Computed values

a-InGaZnO4 (cooling rate 3 K/ps), In atom (with a share of the trapped electrons; neighbours O at 2.13, 2.16, 2.20 and 2.32 Å; nearest metal Ga at 3.11 Å; 1.41 Å from the defect) at an O vacancy (charge 0; the missing O was bonded to 3 In and 1 Zn; nearest metals In at 1.4 Å, In at 2.0 Å, In at 2.7 Å, Zn at 2.7 Å and Ga at 3.1 Å)
functional: HSE06 ΔSCF on r2SCAN geometries
remark: not checked against measurements; a learned potential made the glass; it may ionize in a larger cell
In 3d core-level binding energy shift relative to the In average in the defect-free film: -0.91 eV